{"formula": "D022-Mn3Ge", "sg": "I4/mmm", "xc": "r2SCAN meta-GGA", "volume [Å^3/atom]": 13.8}